First-principles data

With RPBE//r2SCAN+rVV10, we obtain for the ligand transfer O* + Hhfac → O-H* + hfac*, which hands hfac to a top Ni atom (originally bonded to 5 O) on bare NiO(100) (1.38 nm² cell) (remark: not checked against measurements) an adsorption energy before reaction (negative if bound) of 0.70 eV and a reaction energy (from the separated reactants to the product) of 0.65 eV.

Calculations on the etch step *HfF4 + HCl(g) → *HfF4-Cl + H (on 1 O) (HCl splitting its H-Cl bond) on fluorinated (-111) surface of monoclinic HfO2 with 18.3 F atoms per nm² (seven-coordinate hafnium site, initial bond distances 1.96, 1.98, 2.22 Å to oxygen and 2.01, 2.05, 2.14, 2.34 Å to fluorine, 1.31 nm² cell) with RPBE//r2SCAN+rVV10 (remark: not checked against measurements; the surface is metastable, as it has a lower form) yield an adsorption energy before reaction (negative if bound) of 0.25 eV and a reaction energy (from the separated reactants to the product) of 1.95 eV.

Calculations on the etch step (*Si)GeF3 + HF(g) → *SiH + GeF4(g) (HF breaking the last Ge-Si back bond) on Si(111), with one H on each top Si atom (1.15 nm² cell) with HSE06-D3(BJ)//r2SCAN+rVV10 with a ωB97M-V cluster correction (remark: not checked against measurements) yield an adsorption energy before reaction (negative if bound) of -0.31 eV, a reaction energy (from the separated reactants to the separated products) of 0.40 eV, a reaction energy (from the separated reactants to the adsorbed products, before desorption) of 0.18 eV and a desorption energy of the gaseous product of 0.22 eV.

Calculations on the etch step (*O)2SiF2 + HCl(g) → (*O)SiClF2 + *OH (HCl breaking the Si-O back bond) on α-quartz SiO2(0001) surface with 9.7 F atoms/nm² (in-plane cell area of 1.44 nm²) with HSE06-D3(BJ)//r2SCAN+rVV10 with a ωB97M-V cluster correction (remark: not checked against measurements) yield an adsorption energy before reaction (negative if bound) of -0.20 eV and a reaction energy (from the separated reactants to the product) of 0.62 eV.

With HSE06-D3(BJ)//r2SCAN+rVV10 with a CCSD(T) cluster correction, we obtain for the etch step (*N)2(*NH)SiF + HF(g) → (*N)2SiF2···*NH2 (HF adding across the Si-N back bond (to *NH)) on (0001) surface of β-Si3N4 terminated by OH (6.0 nm⁻²) and NH (6.0 nm⁻²) (in-plane cell area of 1.50 nm²) (remark: not checked against measurements; the surface is metastable, as it has a lower form) an adsorption energy before reaction (negative if bound) of -0.35 eV and a reaction energy (from the separated reactants to the product) of 0.45 eV.

With ωB97M-V//r2SCAN+rVV10, we obtain for the etch step *PH + HF(g) → F (on 2 In) + *PH-H (HF splitting its H-F bond) on InP(100)-(2×2), ending in P dimers with one H each (cell area 1.39 nm²) (remark: not checked against measurements) an adsorption energy before reaction (negative if bound) of -0.34 eV and a reaction energy (from the separated reactants to the product) of -0.58 eV.

Calculations on the reaction AsH3(g) → AsH2* + H* (dissociative adsorption) at the two atoms of one dimer (bare Ge and bare Ge) on clean Ge(001) 2×1 (surface supercell of 2.56 nm²) with HSE06-D3(BJ)//r2SCAN+rVV10 (remark: not checked against measurements) yield an adsorption energy before reaction (negative if bound) of -0.97 eV and a reaction energy (from the separated reactants to the product) of -1.83 eV.

With HSE06-D3(BJ)//r2SCAN+rVV10, we obtain for the reaction PH3(g) → PH2* + H* (dissociative adsorption; PH2 goes to the Si atom and H to the P atom) at the two atoms of one dimer (bare Si and bare P) on clean Si(001) 2×1 (surface supercell of 2.36 nm²) (remark: not checked against measurements; its electronic state is in doubt; the adsorbed state is at another site) an adsorption energy before reaction (negative if bound) of -1.34 eV.

With rev-vdW-DF2//r2SCAN+rVV10, we obtain for the ligand transfer F* + SiCl(CH3)3 → Cl* + SiF(CH3)3, which hands Cl to the added Al atom (originally bonded to 5 F) on α-AlF3(01-12) with one extra AlF3 formula unit (cell area 1.92 nm²) (remark: not checked against measurements) an adsorption energy before reaction (negative if bound) of -0.96 eV, a reaction energy (from the separated reactants to the separated products) of -0.04 eV, a reaction energy (from the separated reactants to the adsorbed products, before desorption) of -0.53 eV and a desorption energy of the gaseous product of 0.48 eV.

Calculations on the etch step CH3F(g) → CH3 (on 3 Cu) + F (on 3 Cu) (CH3F breaking its C-F bond) on pristine Cu(111) surface (cell area 0.88 nm²) with rev-vdW-DF2//r2SCAN+rVV10 (remark: not checked against measurements) yield an adsorption energy before reaction (negative if bound) of -0.16 eV and a reaction energy (from the separated reactants to the product) of -0.41 eV.

With HSE06-D3(BJ)//r2SCAN+rVV10, we obtain for the reaction In(CH3)3(g) + H* → In(CH3)2* + CH4(g) (exchange with a surface group; the molecule's C atom bonds to the surface group's H atom, and the rest of the molecule stays on the surface) at a surface N atom on H-covered GaN(000-1) (H on three top atoms in four, 1.05 nm² cell) (remark: not checked against measurements) an adsorption energy before reaction (negative if bound) of -1.98 eV, a reaction energy (from the separated reactants to the separated products) of -1.39 eV, a reaction energy (from the separated reactants to the adsorbed products, before desorption) of -1.63 eV and a desorption energy of the gaseous product of 0.24 eV.

With r2SCAN+rVV10, we obtain for the reaction CH3(g) + H* → CH4(g) (abstraction by a radical) at a surface C atom on 4H-polytype SiC(000-1) covered by H (surface supercell of 0.98 nm²) (remark: not checked against measurements) an adsorption energy before reaction (negative if bound) of -0.10 eV, a reaction energy (from the separated reactants to the separated products) of -0.28 eV, a reaction energy (from the separated reactants to the adsorbed products, before desorption) of -0.41 eV and a desorption energy of the gaseous product of 0.13 eV.

Calculations on the etch step HBr(g) → Br (held as an anion, near the surface but with no covalent bond to it) + H (on 1 OH) (HBr splitting its H-Br bond, starting over Al and O) on amorphous Al2O3 with 7.2 OH per nm² (1.11 nm² cell) with r2SCAN+rVV10 (remark: not checked against measurements; one patch of a glass that a learned potential made; the surface is metastable, as it has a lower form) yield an adsorption energy before reaction (negative if bound) of -0.52 eV, a reaction energy (from the separated reactants to the product) of -0.57 eV and an energy of the same dissociation (from the separated reactants to its lowest product found, which may be bonded otherwise than in the equation) of -1.12 eV.

With ωB97M-V//r2SCAN+rVV10, we obtain for the reaction O-H* + ZnMe2 → O-ZnMe* + CH4 (first ligand exchange) on bixbyite In2O3(111) with a bridging hydroxyl coverage of 3.4 OH/nm² (surface supercell of 1.78 nm²) (remark: not checked against measurements) an adsorption energy before reaction (negative if bound) of -1.02 eV, a reaction energy (from the separated reactants to the separated products) of -0.62 eV, a reaction energy (from the separated reactants to the separated products, at the best site found) of -1.34 eV, a reaction energy (from the separated reactants to the adsorbed products, before desorption) of -0.91 eV and a desorption energy of the gaseous product of 0.29 eV.

Calculations on the etch step *Ti + *OH + HF(g) → *Ti-F + H2O(g) (HF turning OH into H2O) on TiN(111), with a full layer of O in the places of the next N, and H on one O in three (0.93 nm² cell) with rev-vdW-DF2//r2SCAN+rVV10 (remark: not checked against measurements) yield an adsorption energy before reaction (negative if bound) of -0.62 eV, a reaction energy (from the separated reactants to the separated products) of -0.08 eV, a reaction energy (from the separated reactants to the adsorbed products, before desorption) of -0.67 eV and a desorption energy of the gaseous product of 0.60 eV.

Calculations on the reaction NH3(g) → NH2* + H* (dissociative adsorption; NH2 goes to the Al rest atom and H to the Al adatom) at an adatom and the nearest rest atom (bare Al and bare Al) on clean AlN(0001)-(2×2) surface with Al adatoms (simulation cell of area 1.00 nm²) with rev-vdW-DF2//r2SCAN+rVV10 (remark: not checked against measurements) yield an adsorption energy before reaction (negative if bound) of -1.94 eV and a reaction energy (from the separated reactants to the product) of -1.96 eV.

With r2SCAN+rVV10, we obtain for the reaction Si2H6(g) → SiH3* + SiH3* (dissociative adsorption; the two halves go to neighbouring atoms of two dimers in one row) at whichever two nearby dimer atoms give the lowest path (bare Ge and bare Ge) on clean Si(001)-2×1, with its top layer of Ge (2.36 nm² cell) (remark: not checked against measurements) an adsorption energy before reaction (negative if bound) of -0.57 eV, a reaction energy (from the separated reactants to the product) of -1.77 eV and a reaction energy (from the separated reactants to the product, at the best site found) of -2.01 eV.